Calculated properties

Crystal  Symmetry  System  Method  Result
LuNi2 Laves phase  Fd-3m  -  optPBE-vdW  density of states within about 0.2 eV of the Fermi level 0.658 states/eV per atom; shear modulus (Hill average) 48.89 GPa; Young's modulus (Hill average) 129.9 GPa; elastic constant C11 173.5 GPa; elastic constant C12 102.4 GPa; elastic constant C44 60.48 GPa
Co7Sn  Fm-3m  on the lattice of Pd7Sn  optB88-vdW+SOC  density of states within about 0.2 eV of the Fermi level 1.759 states/eV per atom; largest spin moment on one atom 1.891 μB; largest orbital moment on one atom, in size 0.127 μB
FeMoTi  Imma  in the ScMoFe lattice  DFT (PBEsol)  density of states within about 0.2 eV of the Fermi level 1.274 states/eV per atom; spin polarisation near the Fermi level -1.83 %; largest spin moment on one atom 0.857 μB
Al8GaSi  P1  -  WC  density of states within about 0.2 eV of the Fermi level 0.406 states/eV per atom
Hf4NiTa5  P4/mmm  -  HISS  density of states within about 0.2 eV of the Fermi level 0.794 states/eV per atom
P2Ru2Ta  P-3m1  in the TaNi2P2 lattice  r2SCAN meta-GGA  density of states within about 0.2 eV of the Fermi level 0.553 states/eV per atom
CoMgPb  P4/nmm  -  r2SCAN meta-GGA  density of states within about 0.2 eV of the Fermi level 0.592 states/eV per atom; shear modulus (Hill average) 31.50 GPa; Young's modulus (Hill average) 82.43 GPa; elastic constant C11 138.3 GPa; elastic constant C12 37.91 GPa; elastic constant C13 39.96 GPa
Ag2Co5Ir  Amm2  -0.5% strain applied along the [001] axis  HSE06 hybrid DFT  density of states within about 0.2 eV of the Fermi level 0.277 states/eV per atom; spin polarisation near the Fermi level -35.04 %; largest spin moment on one atom 2.267 μB